{"formula": "MgCd3Te4", "sg": "I-42m, tetragonal", "xc": "r2SCAN+rVV10", "mean phonon frequency ⟨ω⟩ for Mg atoms [cm-1]": 229, "mean phonon frequency ⟨ω⟩ for Cd atoms [cm-1]": 95, "mean phonon frequency ⟨ω⟩ for Te atoms [cm-1]": 104}
{"formula": "Dy(SeO3)Cl", "sg": "Pnma, orthorhombic", "xc": "r2SCAN", "remark": "without LO-TO splitting", "highest-frequency Γ mode without LO–TO splitting [cm-1]": 878}
{"formula": "CdCo(AsO4)(OH)", "sg": "Pnma", "xc": "r2SCAN+U", "Cd RMS displacement per axis at 0 K [angstrom]": 0.047, "Co RMS displacement per axis at 0 K [angstrom]": 0.042, "H RMS displacement per axis at 0 K [angstrom]": 0.124, "As RMS displacement per axis at 0 K [angstrom]": 0.036, "O RMS displacement per axis at 0 K [angstrom]": 0.061}
{"formula": "CdZnTe2", "sg": "Cm, monoclinic", "case": "hole transport", "xc": "r2SCAN + SOC", "peak thermoelectric power factor per relaxation time at room temperature [×10¹⁰ W/(m K² s)]": 4.9, "peak thermoelectric power factor per relaxation time at 600 K [×10¹⁰ W/(m K² s)]": 15, "peak thermoelectric power factor per relaxation time at 900 K [×10¹⁰ W/(m K² s)]": 26}